Calculated properties

La4N2S3 in C2/c | r2SCAN | average La Bader charge: 1.88 e | average N Bader charge: -1.69 e | average S Bader charge: -1.37 e
Mn8Ba8O21 in Pm, monoclinic | HSE06 | size of the largest magnetic moment inside any manganese atomic sphere: 3.19 Bohr magnetons | size of the largest magnetic moment inside any oxygen atomic sphere: 0.11 Bohr magnetons